Calculated properties

* amorphous multicomponent oxide with In, Ga and Zn cations in a mole ratio of 2:1:3, O atom (bonded to 2 In and 2 Zn; to 1 In and 3 Zn without the defect; 2.90 Å from the defect) at interstitial H (charge -1; as H on metal; nearest metals Zn at 1.5 Å, Zn at 1.8 Å, Zn at 1.9 Å, Zn at 2.9 Å and Zn at 3.4 Å): r2SCAN (remark: not checked against measurements; a learned potential made the glass; usually not the lowest form at this charge; includes a lasting rearrangement of the glass; without the cell's charged background, about 0.2 eV higher per unit of positive charge; with the core hole its sign may differ) O 1s binding energy shift in the initial-state approximation, relative to the O mean in the pristine film -0.19 eV, change in the atom's initial-state O 1s binding energy on introducing the defect 0.21 eV
* amorphous-phase In2O3, O atom (bonded to 4 In; 3.27 Å from the defect) at an O vacancy (charge +2; the missing O was bonded to 4 In; nearest metals In at 2.1 Å, In at 2.1 Å, In at 2.6 Å, In at 3.0 Å and In at 3.5 Å): r2SCAN (remark: not checked against measurements; a learned potential made the glass; without the cell's charged background, about 0.2 eV higher per unit of positive charge; with the core hole its sign may differ) O 1s binding energy shift in the initial-state approximation, relative to the O mean in the pristine film 0.46 eV, change in the atom's initial-state O 1s binding energy on introducing the defect 0.23 eV
* amorphous multicomponent oxide with In, Ga and Zn cations in a mole ratio of 1:4:1, O atom (bonded to 1 In, 1 Ga and 1 Zn; 3.85 Å from the defect) at an O vacancy (charge +2; the missing O was bonded to 1 In and 3 Ga; nearest metals Ga at 2.1 Å, Ga at 2.2 Å, Ga at 2.3 Å, In at 2.5 Å and Ga at 3.1 Å): r2SCAN (remark: not checked against measurements; a learned potential made the glass; includes a lasting rearrangement of the glass; without the cell's charged background, about 0.2 eV higher per unit of positive charge; with the core hole its sign may differ) O 1s binding energy shift in the initial-state approximation, relative to the O mean in the pristine film -0.60 eV, change in the atom's initial-state O 1s binding energy on introducing the defect -0.26 eV
* amorphous multicomponent oxide with In, Ga and Zn cations in a mole ratio of 2:3:1, O atom (bonded to 2 In and 1 Ga; 2.98 Å from the defect) at interstitial H (charge -1; as a hydroxyl; nearest metals In at 2.6 Å, In at 2.7 Å, In at 2.7 Å, In at 2.8 Å and In at 2.9 Å): r2SCAN (remark: not checked against measurements; a learned potential made the glass; it may ionize in a larger cell; metals trap two of the electrons, and in HSE06 such forms are almost never as stable as charge +1; includes a lasting rearrangement of the glass; without the cell's charged background, about 0.2 eV higher per unit of positive charge; with the core hole its sign may differ) O 1s binding energy shift in the initial-state approximation, relative to the O mean in the pristine film -0.44 eV, change in the atom's initial-state O 1s binding energy on introducing the defect -0.16 eV
* amorphous In-Ga-Zn oxide (In:Ga:Zn = 3:1:1), O atom (bonded to 3 In and 1 Ga; 3.56 Å from the defect) at an O vacancy (charge 0; the missing O was bonded to 4 In; nearest metals In at 1.8 Å, In at 2.1 Å, In at 2.4 Å, In at 2.6 Å and In at 3.8 Å): r2SCAN (remark: not checked against measurements; a learned potential made the glass; with the core hole its sign may differ) O 1s binding energy shift in the initial-state approximation, relative to the O mean in the pristine film 0.26 eV, change in the atom's initial-state O 1s binding energy on introducing the defect 0.01 eV
* amorphous multicomponent oxide with In, Ga and Zn cations in a mole ratio of 4:1:1, O atom (bonded to 3 In and 1 Ga; 3.39 Å from the defect) at interstitial H (charge +1; as a hydroxyl; nearest metals Ga at 2.3 Å, Ga at 2.6 Å, In at 2.7 Å, Zn at 3.2 Å and In at 3.2 Å): r2SCAN (remark: not checked against measurements; a learned potential made the glass; without the cell's charged background, about 0.2 eV higher per unit of positive charge; with the core hole its sign may differ) O 1s binding energy shift in the initial-state approximation, relative to the O mean in the pristine film 0.24 eV, change in the atom's initial-state O 1s binding energy on introducing the defect -0.01 eV
* amorphous InZnO_x (In/Zn = 5/1), O atom (bonded to 3 In and 1 Zn; to 2 In and 1 Zn without the defect; 2.93 Å from the defect) at interstitial H (charge -1; as a hydroxyl; nearest metals Zn at 2.4 Å, In at 2.6 Å, In at 2.9 Å, In at 3.0 Å and In at 3.0 Å): r2SCAN (remark: not checked against measurements; a learned potential made the glass; the structure isn't a minimum in HSE06; it may ionize in a larger cell; metals trap two of the electrons, and in HSE06 such forms are almost never as stable as charge +1; includes a lasting rearrangement of the glass; without the cell's charged background, about 0.2 eV higher per unit of positive charge; with the core hole its sign may differ) O 1s binding energy shift in the initial-state approximation, relative to the O mean in the pristine film -0.15 eV, change in the atom's initial-state O 1s binding energy on introducing the defect -0.42 eV
* amorphous multicomponent oxide with In, Ga and Zn cations in a mole ratio of 2:1:1, O atom (bonded to 3 In and 1 Zn; 3.01 Å from the defect) at interstitial H (charge -1; as H on metal; nearest metals In at 1.8 Å, In at 1.9 Å, Zn at 2.7 Å, Zn at 3.0 Å and In at 3.2 Å): r2SCAN (remark: not checked against measurements; a learned potential made the glass; usually not the lowest form at this charge; without the cell's charged background, about 0.2 eV higher per unit of positive charge; with the core hole its sign may differ) O 1s binding energy shift in the initial-state approximation, relative to the O mean in the pristine film -0.01 eV, change in the atom's initial-state O 1s binding energy on introducing the defect 0.12 eV